## gaseous BS⁺, triplet, cation of: boron monosulfide
PBE0-D3(BJ)//ωB97X-D3(BJ) results
remark: the singlet is spin-contaminated, so the true gap is probably about twice this
electronic energy of the singlet relative to the triplet: 0.11 eV

## HfZrO4 (Cmmm), interstitial W
G0W0@r²SCAN + r²SCAN relaxation energies results
remark: a lower state may be missing; spin-orbit coupling matters here, and is left out; less sure for a partly filled d or f shell; an unsure finite-size correction; a charge may not be stable; the host's gap may be too narrow; not converged with the cell's size; not checked against measurements
transition level above valence band (+6/+5): 2.35 eV

## LuSi (Cmcm, orthorhombic), 0.2 at.% excess Si
RPBE + transition-state theory with r²SCAN vibrations results
remark: the same calculation in r2SCAN missed its lab check on diffusion in compounds; a lower path may exist
Arrhenius activation energy at 300 °C of the net-transport (not tracer) diffusivity of Si (along c): 1.97 eV
log10 of the net-transport (not tracer) diffusivity of Si in cm²/s at 100 °C (along c): -32.9
log10 of the net-transport (not tracer) diffusivity of Si in cm²/s at 300 °C (along c): -23.6
log10 of the net-transport (not tracer) diffusivity of Si in cm²/s at 400 °C (along c): -21.1

## melt-quenched amorphous InGaZnO₄ (quench rate 3 K/ps), O atom (bonded to 1 In and 2 Ga; 2.95 Å from the defect) at an O vacancy (charge +2; the missing O was bonded to 2 In, 1 Ga and 1 Zn; nearest metals In at 2.4 Å, In at 2.5 Å, Zn at 2.5 Å, Ga at 2.9 Å and Ga at 3.4 Å)
HSE06 on r²SCAN geometries results
remark: such values missed their lab check; a learned potential made the glass
quadrupole coupling C_Q of ¹⁷O: 4.97 MHz

## AlN, (Hᵢ + Hᵢ) complex, charge 0, C3v symmetry, local vibrational mode: the highest of 3, mainly a stretch of H-H
r²SCAN results
isotope shift of the harmonic wavenumber (D in place of H at both of the defect's H): -1254.0 cm-1
harmonic H/D wavenumber ratio (D in place of H at both of the defect's H): 1.414

## a-Si₃N₄ surface bearing 4.3 NH₂ groups and 4.3 NH groups per nm², reaction Mo(CO)6 → Mo(CO)5* + CO at a full inhibitor layer of butanoic acid (bound by nPrCOOH + NH2* → C4H7O2* + NH3; 4.3 per nm²), 1.16 nm² cell
r²SCAN+rVV10 results
remark: one patch of a glass that a learned potential made; the slab has a lower form
Bader charge of the reacting N atom at the transition state: -1.92 e
Bader charge of the reacting Mo atom at the transition state: 1.44 e
Bader charge of the reacting C atom at the transition state: 1.19 e

## BN (F4̄3m, cubic), W_B center, neutral, 1 unpaired electron
GGA-PBEsol results
remark: from a small supercell, whose images affect the defect strongly
distance from W to N (the 2 nearest N): 1.84 Å
distance from W to N (the 3rd to 4th nearest N): 1.95 Å

## a-SiO₂/a-InGaZnO₄ stack, model's only Zn atom bonded to three O in the amorphous InGaZnO4 in a stack
PBEsol on HSE06 geometries results
remark: atoms' shifts narrowly missed their lab check; one small model of the interface
initial-state Zn 2p binding-energy shift (relative to the mean line inside the amorphous InGaZnO4): 0.34 eV

## H₂* → 2 H* on Pt(111)
r²SCAN+rVV10//rev-vdW-DF2 results
remark: the same calculation in rev-vdW-DF2 missed its lab check; the path may rise further; probably too high; it probably has a faster way to split; only an estimate, as no saddle converged
activation barrier from the adsorbed reactant: 0.01 eV
energy of the transition state relative to the gas-phase reactant: -0.07 eV

## α-cristobalite SiO₂(101) with 4.9 Q3 silanols (single Si-OH) per nm², reaction O-Si(nPr)Cl2* + H2O → O-SiCl2(OH)* + C3H8 (co-reactant's ligand exchange; following O-H* + Si(nPr)Cl3 → O-Si(nPr)Cl2* + HCl; the grafted Si is bonded to one O of the surface), 1.63 nm² cell
transition-state theory on rev-vdW-DF2//r²SCAN+rVV10 results
remark: r2SCAN+rVV10 missed its lab check on barriers; a higher saddle may lie on the way
log10 of the rate of crossing the barrier in s⁻¹ (from the gas at 1 Torr, per free site, 100 °C): -18.7
log10 of the rate of crossing the barrier in s⁻¹ (from the gas at 1 Torr, per free site, 200 °C): -14.5
log10 of the rate of crossing the barrier in s⁻¹ (from the gas at 1 Torr, per free site, 300 °C): -11.7
log10 of the rate of crossing the barrier in s⁻¹ (from the gas at 1 Torr, per free site, 400 °C): -9.8
log10 of the rate constant of crossing the barrier in s⁻¹ (from the adsorbed state, 100 °C): -16.8
log10 of the rate constant of crossing the barrier in s⁻¹ (from the adsorbed state, 200 °C): -10.8

## polar o-ZrO₂ with 6.25% of the cations replaced by Ge, (001) film at -2% biaxial strain, one quasi-random Zr30Ge2O64 cell, single domain, axis 1 the long one and 3 along the polarization as counted from fluorite
GGA-PBEsol results
remark: not checked against measurements
elastic constant C44: 80 GPa
elastic constant C55: 81 GPa
elastic constant C66: 125 GPa

## thermal ALD of NiSi2 on Si-terminated NiSi2(111) from Ni(CO)4, then Si2Cl6, then H2, doses: 10 Pa for 2 s then 100 Pa for 10 s then 100 Pa for 10 s, with 5 s purges
a mean-field microkinetic model on rev-vdW-DF2 (worse than guessing on published processes) results
remark: this model missed its lab check; growth from the precursor alone may be false; the model has no sink for the precursor's carbon, so any that stays limits growth; saturation is unsure, as dense layers rebuild the surface; no growth of NiSi2, with solid SiC favoured; that may be false, as this functional puts deposition too far uphill
net Ni growth per cycle (100 °C): 0.00 atoms/nm²
net Si growth per cycle (100 °C): 0.00 atoms/nm²

## Si (Fd3̄m, cubic), periodically ordered alloy containing 1 C_Si per 32 Si lattice sites, neutral Si31C cell of symmetry I-43m, in tension along [111], other stresses relaxed
HSE06 on r²SCAN geometries results
remark: on a coarse k-mesh that may miss the band edges
band gap (from the highest filled to the lowest empty level, so zero if the guest adds carriers, at r2SCAN's highest stress): 0.41 eV

## (111)-oriented polar orthorhombic Hf₀.₅Zr₀.₅O₂ (space group Pca2_1) between short-circuited (0001)-oriented ruthenium electrodes, 6 cation planes thick, ordered alloy, hcp Ru strained to fit the film, abrupt single-domain model, polarization counted from cubic fluorite, with 1 O added for each outermost cation at its top interface
RPBE on r²SCAN+rVV10 geometries results
remark: not checked against measurements; such voltages were far off in lab checks, mostly with the wrong sign
built-in voltage (top electron barrier minus bottom, at zero displacement field): 0.57 V

## clean α-Al₂O₃(0001) with an adsorbed Cl atom, coverage 0.73 per nm²
r²SCAN+rVV10 results
remark: the gap nearly closes, so it's sensitive to the cell and method
shortest bond from adsorbate Cl to surface Al: 2.13 Å

## adsorbed Ir cluster of size n = 3 on an isolated MoS₂ monolayer with a 1/16 fraction of S vacancies in its top S plane, lowest form found, unreacted with the surface
GGA-PBEsol results
remark: the same calculation in r2SCAN+rVV10 missed its lab check
energy per atom relative to the bulk metal: 2.13 eV
binding energy per atom against free atoms (positive if bound): 6.25 eV